r2SCAN predicts that H_O (one H on an O site) in amorphous In-Ga-Zn oxide with In:Ga:Zn = 4:2:3 (charge state -1, H–Zn bond 1.70 Å, H–In bonds 1.98 and 2.28 Å, shortest H–O distance 2.34 Å) (remark: a learned potential made the glass; this method's wavenumbers just missed their lab check) has a harmonic ν_max of H of 1533 1/cm and a Bader charge of H of -0.49 e. r2SCAN gives Pca2₁ ZrO2 with 6.25% Ce on the cation sites ((111)-oriented film at -3% epitaxial strain, biaxial, one Zr30Ce2O64 special quasirandom structure, uniform switching in which polar layers become spacers and vice versa) (remark: not checked against measurements) an activation barrier for ferroelectric switching of 7.8 meV per formula unit, an energy of the switched state relative to the initial state, with the dopant sites unchanged of 0.0 meV per formula unit and a half the switched polarization along c of 52.3 μC cm⁻². a collision-limit estimate on ωB97M(2)//PBE0-D3(BJ) predicts that the gas-phase reaction SiH2(NCMe) → SiH2 + MeCN (NCMe: acetonitrile) (remark: not checked against measurements) has an upper bound on log10(k∞/s⁻¹) at 200 °C of 7.6, an upper bound on log10(k∞/s⁻¹) at 300 °C of 9.2 and an upper bound on log10(k∞/s⁻¹) at 400 °C of 10.3. RPBE//rev-vdW-DF2 predicts that CH3CO* dissociation to CH2CO* + H* at the (0001) surface of ruthenium has an activation energy (E_a) relative to the adsorbed reactant state of 0.69 eV. HSE06 on r2SCAN geometries gives Cd-doped GaAs (F-43m, 8.1×10²⁰ cm⁻³, 3.7% of Ga sites substituted) (regularly spaced neutral dopants, constrained to the pristine r2SCAN cell, no SO coupling) (remark: not checked against measurements) a hole Fermi energy measured down from the top of the valence band of 0.257 eV and an E_CBM − E_F of 1.448 eV. CCSD(T)//PBE0-D3(BJ) predicts that the gas-phase reaction Be(NEt2)2 → Be(NHEt)(NEt2) + C2H4 (remark: not checked against measurements) has a ΔH(298 K) of reaction of 73.5 kJ/mol. r2SCAN+rVV10//rev-vdW-DF2 predicts that decomposition of adsorbed W(C2H5)F2 to adsorbed WF2 and adsorbed C2H5 on the W(110) surface (remark: this method puts whole depositions too far uphill) has a reaction energy E_rxn, non-interacting separate adsorbates of -0.47 eV. rev-vdW-DF2//r2SCAN+rVV10 predicts that the etch step (*O)3SiF + H2O(g) → (*O)2SiF(OH) + *OH (H2O breaking the Si-O back bond) on OH-terminated α-cristobalite SiO2(101) (4.9 single silanols/nm²) (surface unit cell of 1.63 nm²) (remark: not checked against measurements) has a reactant adsorption energy before reaction (negative means binding) of -0.64 eV, an energy of reaction, separated reactants to product of 0.55 eV and a reaction energy ΔE = E(product) − E(separated reactants), most favorable site found of -0.11 eV.